Within rev-vdW-DF2, N2H4* → NH2NH* + H* on Ru(0001) precovered with 5.9 C2H5/nm² (1.02 nm² cell) (remark: not checked against measurements) is found to have a reaction energy (each species adsorbed separately) of -0.90 eV.